Computed values

At the hybrid DFT (HSE06) level, the (101) surface of MgZnZrO4 (space group Imma) (ending in half a plane of Mg over Zn, from the bulk band edges) shows an IP of 5.80 eV.